{"formula": "VS", "sg": "P1", "xc": "r²SCAN+rVV10", "bulk modulus [GPa]": 86}
{"formula": "LiAgBeSiS4", "sg": "I-4", "xc": "r²SCAN", "bulk modulus [GPa]": 63}
{"formula": "Sr12GdBi10Cu12ScS36", "sg": "Pm", "xc": "r²SCAN", "bulk modulus [GPa]": 51}
{"formula": "Ni4Si", "sg": "I4/m", "xc": "r²SCAN", "bulk modulus [GPa]": 237}